| formula | symmetry | case | functional | remark | result |
|---|---|---|---|---|---|
| trigonal SnSi3Ge4 | P3m1 | at 1 GPa | r2SCAN | without LO-TO splitting | ω_max(Γ) 462 cm-1 |
| cubic RhSbSe | P213 | at 10 GPa | r2SCAN | - | frequency of the lowest Γ-point optical mode (negative values denote imaginary frequencies) 108.7 cm-1 |
| Co2ZrGe2 | I4/mmm | +1.6% biaxial strain in the (110) plane, other dimensions held | HSE03 | - | density of states N(E) averaged over approximately EF ± 0.2 eV 0.371 states/eV per atom; strain-induced change in total energy 9.608 meV/atom; average in-plane normal stress (+ tensile, − compressive) 6.436 GPa |
| tetragonal Ru-Al compound RuAl3 | P42/mnm | - | r²SCAN+D3(BJ)-ATM | - | formation enthalpy -0.5 eV per atom |
| trigonal magnesium gallium selenide Mg2Ga2Se5 | P-3m1 | - | PET-MAD-S 1.6+D3(BJ) (machine-learned potential) | - | bulk modulus B0 31 GPa |
| tetragonal barium gallium antimonide BaGa2Sb | P4mm | - | HISS | - | bulk modulus B0 34 GPa |
| Ga3AlAs2Bi2 | Cmm2 | - | PET-OMAD-S (machine-learned potential) | without LO-TO splitting | ω_max(Γ) 314 cm-1 |
| rhombohedral tetraarsenic triselenide (As4Se3) | R-3m | - | LDA | doubtful: it includes the strain energy of another functional's geometry | formation enthalpy -0.1 eV per atom |